Task: estimate the r2SCAN+rVV10 result for a Pca2_1 HfO2 (110) slab in vacuum (8 cation layers) (polar axis c, bare) (remark: not checked against measurements; the k-mesh can miss a band edge).
Answer: mean IE of the two faces 5.85 eV, mean of the top- and bottom-surface EAs 1.61 eV and calculated energy band gap (counting any surface states) 4.24 eV

Q: What does one-shot HSE06 on r2SCAN+rVV10 orbitals and geometries give for a free-standing (101) film of 8 cation layers cut from polar orthorhombic (Pca21) ZrO2 (polar axis c, with 1 × (O²⁻ added on the positive face and O²⁻ taken off on the negative face) per 37 Å² cell) (remark: not checked against measurements; the k-mesh can miss a band edge)?
A: The ionization energy (IE) of the surface toward which the polarization points is 7.25 eV, the IP on the negative side of the polarization is 6.04 eV, the electron affinity of the positive polar surface is 2.59 eV, the EA (negative polar face) is 1.38 eV and the calculated energy band gap (counting any surface states) is 4.66 eV.

Task: estimate the r2SCAN+rVV10 result for a free-standing (101) film of 8 cation layers cut from tetragonal (P42/nmc) Hf0.5Zr0.5O2 (indexed on a 3.6 × 3.6 × 5.2 Å cell, Hf and Zr in alternate planes, bare) (remark: not checked against measurements; the k-mesh can miss a band edge).
Answer: mean IE of the two faces 7.14 eV, mean of the top- and bottom-surface EAs 2.78 eV and calculated energy band gap (counting any surface states) 4.36 eV